Simulation summary

| Formula | Symmetry | Case | Theory | Remark | Result |
|---|---|---|---|---|---|
| α-gallium oxide | R-3c | substitutional nickel on the gallium site (Ni_Ga) | r²SCAN | - | Bader charge of the Ni atom (defect charge +1) 1.57 e; Bader charge of the Ni atom (defect charge 0) 1.46 e; Bader charge of the Ni atom (defect charge -1) 1.30 e |
| silicon | - | substitutional aluminum dopant next to a substitutional gold dopant (Al_Si–Au_Si), total magnetic moment 1 μB for q = -1 and 0 μB for q = -2 | HSE06 | from an extrapolated curve; such barriers missed their lab check, and real ones can be far lower | classical capture barrier from the configuration-coordinate curves (hole capture at charge -2) 1.55 eV |
| monoclinic hafnium oxide | - | substitutional chromium on the hafnium site (Cr_Hf), most favourable atomic arrangement for each defect charge | DD-r2SCAN | not checked against measurements | relaxation volume (charge 0) -3.8 Å³ |
| In-Ga-Zn oxide (amorphous, 3:2:1 metal atomic ratio) | - | O atom (bonded to 2 In and 2 Ga at 1.87 to 2.39 Å), pristine, quenched model 1 | LAK on r2SCAN geometries | such values missed their lab check; a learned potential made the glass | quadrupole coupling C_Q of ¹⁷O 2.35 MHz |